DFT results

compound & space group & system & method & remark & result \\
\hline
(0001)-oriented wurtzite Al$_{0.67}$Sc$_{0.33}$N between short-circuited aluminum-terminated RhAl(001) electrodes & - & 8 cation layers thick, ordered alloy with zigzag minority-cation chains, CsCl-type RhAl strained to match the film, abrupt interfaces, single domain & TASK on r2SCAN+rVV10 geometries & the same calculation in HSE06 missed its lab check; the electrode is strained by up to 5.3% & electron barrier height for polarization directed away from the interface 0.67 eV; E$_{C}$ − E$_{F}$ at the interface that the polarisation points towards 1.95 eV; Φ$_{p}$ (P pointing away from the interface) 3.40 eV; hole Schottky barrier height with polarization pointing toward the interface 2.13 eV \\
H interstitial near the amorphous HfO$_{2}$/amorphous InGaZn$_{4}$O$_{7}$ interface & - & within amorphous InGaZn$_{4}$O$_{7}$, 5.8 Å off interface 1, attached to 1 O in charge state q = +1, to 1 In in charge state q = -1 & HSE06 & one site in one model & net spin magnetic moment in charge state -1 0.00 Bohr magnetons; shortest bond length of the H atom, to In, charge state -1 1.756 Å; atomic charge of H in the intrinsic atomic orbital basis, charge state -1 -0.22 e \\
bismuth grain boundary diffusion in fcc copper at the Σ9 (221)[1$\bar{1}$0] symmetric tilt GB & - & - & r2SCAN & this method missed its lab check & E$_{a}$ along [1$\bar{1}$0], with any defect formation energy included 1.11 eV \\
bare TiSi$_{2}$ (001) substrate (C54 phase) & - & surface Ti atom (bonded to H and 8 Si; level with the adsorbate-free surface's top heavy atom) beside intact adsorbed SiH2Cl2, adsorption density 0.64 nm⁻² & RPBE ΔSCF on r2SCAN+rVV10 geometries & its lab check passed, but had no case like this; the thin slab distorts; the surface is metastable, as it has a lower form; at best metastable, as a reacted form is lower & Ti 2p3/2 CLS relative to the substrate component 0.51 eV \\
cubic Y2O3 & Ia-3 & vacancy of O, charge +1, spin 1/2, about C1 symmetry, nucleus: Y with 5 O at 2.21 to 2.31 Å, with the most spin & DD-PBE0 on HSE06 geometries & - & integrated spin magnetization in the atom's Voronoi volume 0.219 electrons \\
InAs (space group F-43m) doped with 2.8×10²⁰ cm⁻³ Se occupying 1.56% of the As sublattice & - & neutral dopant repeated periodically, cell clamped at the dopant-free r2SCAN+rVV10 lattice, SO coupling ignored & LAK on r2SCAN geometries & not checked against measurements & doped-to-undoped band velocity ratio at the Fermi surface, corrected for supercell band folding 0.98; spectral weight of the unfolded band at the Fermi surface 97 %; Se character of the band at the Fermi surface 2.0 %; replaced-atom character of the undoped band at the Fermi surface 0.6 % \\
gaseous InBr2I⁻ & - & doublet, anion of: dibromoiodoindium & ωB97X-D3(BJ) & - & net atomic charge of indium in the Hirshfeld scheme 0.17 e; Hirshfeld charge per Br atom -0.40 e; net atomic charge of iodine in the Hirshfeld scheme -0.37 e; Hirshfeld spin population on the In atom 0.61; Hirshfeld spin population on each Br atom 0.12; Hirshfeld spin population on the I atom 0.15 \\
gas-phase elimination of the NH$_{2}$⁻ anion from SnH(NH$_{2}$)⁻ to leave SnH & - & - & ωB97M-V//ωB97X-D3(BJ) & not checked against measurements & dissociation energy at 0 K 2.99 eV \\
amorphous InGaZnO4 (cooled at 3 K/ps) & - & O atom (bonded to 3 In and 1 Zn; 3.82 Å from the defect) at interstitial H (charge -1; as a hydroxyl; nearest metals In at 2.5 Å, Zn at 2.6 Å, In at 2.6 Å, Ga at 2.8 Å and Zn at 2.8 Å) & r2SCAN & such values missed their lab check; a learned potential made the glass; it may ionize in a larger cell; metals trap two of the electrons, and in HSE06 such forms are almost never as stable as charge +1 & nuclear quadrupole coupling constant C_Q of ¹⁷O 2.15 MHz; EFG asymmetry parameter η 0.71 \\
W (110), bare & - & reaction Ru(EtCp)2 → C14H17Ru* + H* (by C-H scission; Ru(EtCp)2 = bis(ethylcyclopentadienyl)ruthenium), at a gas pressure of 10 Pa, in a 1.13 nm² simulation cell & transition-state theory on r2SCAN+rVV10 & this method missed its lab check on sticking probabilities; crowded by its periodic images; the adsorbed molecule has a nearly broken bond & log10(net TOF / s⁻¹) at 150 °C, without competing reactions 4.2; log10(net TOF / s⁻¹) at 250 °C, without competing reactions 4.1; log10(net TOF / s⁻¹) at 350 °C, without competing reactions 4.1; log10(net TOF / s⁻¹) at 450 °C, without competing reactions 4.1 \\
hydroxylated m-ZrO$_{2}$($\bar{1}$11) slab carrying 4.5 bridging OH per nm² & - & reaction MoCl5 → MoCl4* + Cl* at a full inhibitor layer of (dimethylamino)trimethylsilane (bound by SiMe3(NMe2) + H* → SiC3H9* + C2H7N; 3.0 per nm²), less one molecule per cell,, surface cell area 1.33 nm² & HSE06-D3(BJ)//r2SCAN+rVV10 & not checked against measurements & saddle-point energy relative to the isolated reactants -1.87 eV; activation barrier from the adsorbed state 0.47 eV; E$_{TS}$(inhibited) − E$_{TS}$(uninhibited), each at its best site 1.55 eV \\
interstitial O near the interface of Al2O3 on GaN(0001) & - & 3.1 Å into the amorphous Al2O3 from interface 1, the Ga face, (0001), of GaN against Al2O3, bonded to 2 Al + 1 O at charge 0, bonded to 3 Al at charge -2 & HISS & one site in one model; a metastable level in HSE06; the same calculation in HSE06 missed its lab check & 0/-1 CTL relative to the GaN VBM 1.79 eV; -1/-2 CTL relative to the GaN VBM 1.01 eV \\